| Compound | Method | Remark | Transition level above valence band (-1/-2) [eV] | Transition level below conduction band (-1/-2) [eV] | Transition level relative to the vacuum level (-1/-2) [eV] |
|---|---|---|---|---|---|
| Si on Sn's site in free-standing monolayer SnS (puckered) | HSE06 | the defect holds the carrier little better than the perfect sheet does; the same atoms are lower as another defect; one charge is never the lowest in HSE06 (negative U); an unsure charge correction; such values missed their lab check | 2.22 | 0.02 | -3.00 |